Within r2SCAN+rVV10//rev-vdW-DF2, the reaction Ru(PhEt)(chd)* → Ru(chd)* + PhEt* on Ru(0001) precovered with 5.0 H per nm² (1.59 nm² cell, PhEt: ethylbenzene, chd: 1,3-cyclohexadiene) (remark: the same calculation in rev-vdW-DF2 missed its lab check on clean surfaces' barriers; the search may have missed a lower arrangement of the layer; the path may rise further; any barrier to entering the layer is left out; only an estimate, as no saddle converged) is found to have a transition-state energy relative to the gas-phase reactant of -1.26 eV. Ni on the Si site (NiSi) in 3C-SiC (lowest-energy configuration for each charge state) was studied in HSE (remark: it may have changed its form; not checked against measurements), where its (0/-1) charge transition level above the VBM at -1% strain under uniaxial stress along [110], most favorable defect orientation equals 0.952 eV. Within CCSD(T) with measured sublimation enthalpies and rev-vdW-DF2's formation energy of the solid, the reaction 2 Ni(tmeda)Cl2(g) + 8 SiHCl3(g) → Ni2Si(s) + 2 tmeda(g) + 7 SiCl4(g) + 4 H2(g) (tmeda: tetramethylethylenediamine) is found to have a Δ_rH(298 K) of -1.77 eV. Within transition-state theory on rev-vdW-DF2//r2SCAN+rVV10, the reaction SiHCl3(g) → SiCl3* + H* (dissociative adsorption) at the two atoms of one dimer (bare Ge and bare Ge) on clean Si(001)-(2×1) surface (surface cell area 2.36 nm²) (remark: r2SCAN+rVV10 missed its lab check on barriers) is found to have a log10 of the surface reaction rate constant in s⁻¹, starting from the adsorbed state, at 800 °C of 9.0 and a log10 of the surface reaction rate constant in s⁻¹, starting from the adsorbed state, at 1000 °C of 9.4. A Cl atom (in Cl3Si; bonded to Si) of the adsorbed product of the step SiCl4 → SiCl3* + Cl* on clean Mo(110) surface (adsorbed at a surface density of 0.89 × 10¹⁴ per cm²) was studied in r2SCAN+rVV10 (remark: the product may have lower forms), where its internuclear distance of the chlorine-silicon bond equals 2.06 Å and its height z (z = 0 at the top heavy atom of the adsorbate-free surface) equals 4.1 Å. Within harmonic transition-state theory on rev-vdW-DF2, the reaction O2* → 2 O* on Al/Rh-terminated RhAl(110) (remark: this method missed its lab check on barriers; it probably has a faster way to split) is found to have a log10 of the forward rate coefficient in s⁻¹ at 200 °C of 12.9, a log10 of the forward rate coefficient in s⁻¹ at 300 °C of 12.9, a log10 of the forward rate coefficient in s⁻¹ at 400 °C of 12.9, a log10 of the reverse rate coefficient in s⁻¹ per surface site at 300 °C, for unit coverages of the reacting species of -25.9 and a base-10 logarithm of the reactive sticking coefficient at 300 °C of 0.0. [Ba(HPO₄)(H₂O)₈] in water (capped square antiprismatic, singlet, ligand bound by 1 phosphoryl O, protonated at phosphoryl O; ligand, in any protonation state: phosphate) was studied in ωB97M-V/SMD//B3LYP-D4 with no outer waters, where its Wiberg bond order from Ba to the ligand's phosphoryl O equals 0.04, its min. Ba–O(aqua) Wiberg bond order (WBO) equals 0.03 and its WBI_max(Ba–OH₂) equals 0.04. Zn on Al's site in AlSb (F-43m) was studied in r2SCAN+rVV10, where its Bader charge of the Zn atom in charge state -1 equals 0.35 e. surface-bound NO on PtSi (011) in the b < a < c axis setting, Si-terminated was studied in rev-vdW-DF2, where its adsorption zero-point energy difference, adsorbed minus free state equals 0.04 eV, its Bader charge on the adsorbate (net) equals -1.71 e, its Δφ on adsorption at 1.58 nm² per adsorbate equals 0.24 eV and its highest adsorbate normal-mode frequency (harmonic approximation) equals 688 1/cm. Within LAK + Boltzmann transport with a constant mean free path, La₄Sb₃ (I4̄3d, cubic) (r2SCAN-relaxed structure) (remark: not checked against measurements; without dispersion, so weakly bound layers or chains may lie too far apart) is found to have an orbital MR (B ⊥ I, Bλ = 100 T nm, three-axis average) of 2.3 %, an orbital MR (B ⊥ I, Bλ = 1000 T nm, three-axis average) of 60 %, a longitudinal orbital MR (three-axis average, field × mean free path = 100 T nm) of 1.3 % and a longitudinal orbital MR (three-axis average, field × mean free path = 1000 T nm) of 11 %. Within one-shot HSE06 on r2SCAN+rVV10 orbitals and geometries, a free-standing (101) film of 8 cation layers cut from polar orthorhombic (Pca21) HfO2 (polar axis c, with 5 H2O taken up on each face per 36 Å² cell) (remark: not checked against measurements; it may have no barrier to the lower form; some molecules are loosely bound and turn easily; sensitive to the arrangement of H; only metastable; the k-mesh can miss a band edge) is found to have an ionisation energy of the positively polarised face of 5.79 eV, an ionisation energy at the polarisation's negative face of 8.82 eV, an electron affinity (EA) on the face with positive polarisation charge of 1.18 eV, an E_ea (negatively polarised face) of 4.21 eV and a calculated band gap (counting any surface states) of 4.61 eV. W(CO)₆/bixbyite-In₂O₃(111) (clean surface) (molecularly adsorbed at 0.56 per nm²) was studied in RPBE-D3//r2SCAN+rVV10 (remark: not checked against measurements; the gap nearly closes, so it's sensitive to the cell and method; a bond of the surface opens), where its electronic adsorption energy ΔE_ads, exothermic negative equals -0.37 eV. Within r²SCAN, Si on the Li site (SiLi) in ferroelectric LiTaO₃ (R3c, rhombohedral) is found to have a Bader charge of the Si atom in charge state +3 of 3.31 e. The Mg interstitial (Mgᵢ) in diamond cubic Si (Fd3̄m, cubic) (net magnetization 1 μB (q = +1), 0 μB (q = 0)) was studied in HISS (remark: depends on the cell's size; such values missed their lab check), where its full width at half maximum of the emission band at 0 K for hole capture at charge 0 equals 0.02 eV. Within RPBE//rev-vdW-DF2, the reaction Mo(NH2)F2* → Mo(NH)F2* + H* on Mo/N-terminated β-Mo2N(001) (remark: this method puts whole depositions too far uphill) is found to have a surface reaction energy ΔE, each adsorbate in its own cell of -0.09 eV. Within PBEsol on HSE06 geometries, an O vacancy (charge -1; spin moment 1 μB; 3.1 Å into the amorphous SiO2 from the interface; nearest its centre are Si at 1.5 Å, Si at 1.6 Å and O at 2.2 Å) in a stack of amorphous HfO₂ film on amorphous SiO₂ (remark: atoms' shifts narrowly missed their lab check; one small model of the interface) is found to have a defect-induced initial-state O 1s binding-energy shift for one atom 3.0 Å from the defect center (3rd highest value among 3 site types at that distance) of -1.08 eV, a change in O 1s binding energy on introducing the defect (initial-state model, single-atom value, 2nd highest among 3 kinds of site 3.0 Å from the defect centre) of -1.01 eV, a defect-induced chemical shift of the oxygen 1s binding energy (initial state, one atom, highest value among 3 environments at 3.0 Å from the defect centre) of -0.38 eV, an initial-state shift in the 2p binding energy of one silicon atom caused by the defect centered 3.0 Å away of -0.53 eV, an initial-state shift in the 2p binding energy of one silicon atom caused by the defect centered 3.3 Å away of -0.44 eV and an initial-state shift in the 1s binding energy of one oxygen atom caused by the defect centered 3.3 Å away of -0.39 eV.